First-principles data

Task: estimate the PBEsol result for the In-Zn compound In₇Zn₂ [P3̄1m, No. 162].
Answer: volumetric mass density 7.378 g/cm³, average distance from each atom to its closest neighbor 2.937 Å, unit-cell parameter a 5.936 Å, c 6.893 Å and average of the 12 shortest interatomic distances from the Zn site 3.177 Å

Q: What does r²SCAN give for BaCuAs (barium copper arsenide) [P6̄m2, No. 187]?
A: The incompressibility is 57 GPa.